Formula & Space group & Case & Method & Remark & Electron affinity [eV] \\
\hline
WSSe & P$\bar{3}$m1 & ultrathin sheet, 1L & DFT (r2SCAN) & doubtful & 4.00 \\
ZrTiP₂Cl₂ & - & Bi-on-Ti substitution (BiTi) in a sheet, substitution level 1/6 & DFT (r2SCAN) & doubtful & 5.59 \\
SnSO4 & Pnma & sheet, 2 layers & rev-vdW-DF2 & - & 4.45 \\
ordered AlP$_{0.5}$As$_{0.5}$ & R3m & (11$\bar{2}$0)-oriented surface, 11.8 Å thick film & PBE0@PBE & - & 3.90 \\